At the optB88-vdW level, Cl6InMgV(11-20) surface (space group P312, No. 149) (thickness t = 9.5 Å) (remark: doubtful: it includes the strain energy of another functional's geometry) shows a γ_surf of 0.4 J/m^2.
According to r2SCAN+rVV10, BPSe4(100) surface (space group I-4, No. 82) (thickness t = 8.4 Å) (remark: doubtful: it includes the strain energy of another functional's geometry) has a γ_surf of 0.7 J/m^2.
At the PET-OMAD-S (machine-learned potential) level, Ba2Pt3(110) surface (space group Cmce, No. 64) (thickness t = 9.7 Å) shows a γ_surf of 0.9 J/m^2.
At the DFT-LDA level, Cr3V(001) surface (space group Cmcm, No. 63) (thickness t = 8.1 Å) (remark: doubtful: it includes the strain energy of another functional's geometry) shows a γ_surf of 3.6 J/m^2.
At the MACE-MPA-0 (machine-learned potential) level, ordered Hf0.5Ti0.5VO4(010) surface (space group Cmmm, No. 65) (thickness t = 9.9 Å) shows a γ_surf of 0.6 J/m^2.
At the r2SCAN+SOC level, ordered Ca2AgIn0.5Ga0.5(11-20) surface (space group R-3m, No. 166) (thickness t = 7.8 Å) (remark: doubtful: it includes the strain energy of another functional's geometry) shows a γ_surf of 0.7 J/m^2.
At the DFT (PBEsol) level, ordered Cd0.75Hg0.25Se(010) surface (space group Pmc21, No. 26) (thickness t = 14.9 Å) shows a γ_surf of 0.2 J/m^2.
At the EAM (force field) level, the (110) surface of NiAu4Cu5 (space group P4/mmm) (7.9 Å film) shows a γ_surf of 1.4 J/m^2.
At the hybrid DFT (HSE06) level, CuGa3Ti3(100) surface (space group C2/m, No. 12) (thickness t = 9.8 Å) (remark: doubtful: it includes the strain energy of another functional's geometry) shows a γ_surf of 2.2 J/m^2.
At the hybrid DFT (HSE06) level, the (0001) surface of Pd2Sn3 (space group P63/mmc) (13.0 Å film) (remark: doubtful: it includes the strain energy of another functional's geometry) shows a γ_surf of 0.9 J/m^2.
According to HISS, Co3Zn(11-20) surface (space group R-3m, No. 166) (thickness t = 7.5 Å) (remark: doubtful: it includes the strain energy of another functional's geometry) has a γ_surf of 1.7 J/m^2.
At the SG4 level, S5Sc6Se(010) surface (space group C2/m, No. 12) (thickness t = 11.0 Å) (remark: doubtful: it includes the strain energy of another functional's geometry) shows a γ_surf of 1.2 J/m^2.